optB88-vdW//rev-vdW-DF2 run on c-[CH₂CHCHCHCHCHCHCH]* + O* → c-[CCHCH₂CHCHCHCHCH]* + OH* on Rh(100) (remark: the same calculation in rev-vdW-DF2 missed its lab check) finished: activation barrier from the separately adsorbed reactants = 1.09 eV
rev-vdW-DF2 run on reaction of adsorbed CH₃CH₂OH with adsorbed Cl to give adsorbed CH₃CH₂O and adsorbed HCl on Ir(111) pre-covered with 7.8 Cl atoms per nm², 1.03 nm² cell (remark: this method missed its lab check on clean surfaces' barriers; the layer rearranges into a higher form than its reference, and a lower one may exist; the barrier may be too high, as the path starts above the reactants' lowest state; the search may have missed a lower arrangement of the layer) finished: activation barrier from the separately adsorbed reactants = 1.37 eV, reverse activation barrier from the separately adsorbed products = 0.42 eV